DFT results

formula; symmetry; case; theory; remark; work function [eV]
AlAg; #227; (001) face, 8.0 Å film; HISS; -; 4.29
BaAg2InSe4; I-42m; (100) surface, 10.8 Å film; DFT (r2SCAN); -; 5.81
Mg2Zn3Ga4; Fmmm; (110) surface, 8.8 Å film; DFT (PBEsol); doubtful: the cells may differ in a second way, such as a distortion that only some of them made, so their differences needn't come from the stated change; 4.00
TiMn2Pt3; Cmmm; (010) surface, 5.9 Å film; DFT (r2SCAN); "not the ground state; doubtful"; 4.55